Calculated properties

crystal; case; functional; remark; initial-state Bader charge of C (no core hole) [e]; atoms-in-molecules (AIM) charge on C with the core vacancy present and its charge counted [e]
silylated SiO₂ (α-cristobalite, (101) face) with 2.4 –OSi(CH₃)₃ and 2.4 residual OH per nm²; "surface C atom (bonded to 3 H, and to C of the adsorbate; 1.8 Å above the adsorbate-free surface's top heavy atom) beside reacted 3-hexyne (turned into C7H13 (with CH3 from the slab, on Si)), coverage 0.61 per nm²"; r2SCAN on r2SCAN+rVV10 geometries; "one of several forms of this termination; other products may be lower"; -0.03; -1.10